DFT results

compound	space group	method	minimum vertical band gap from one-shot GW with spin-orbit coupling [eV]	calculated difference between the direct and fundamental band gaps (G0W0+SOC) [eV]
strontium metaborate (SrB₂O₄)	Pbca, No. 61	G₀W₀@r²SCAN (with r²SCAN's spin-orbit coupling added)	8.25	0.00
Al₂HgSiAs₄	I4̄, No. 82	G₀W₀@r²SCAN (with r²SCAN's spin-orbit coupling added)	1.53	0.00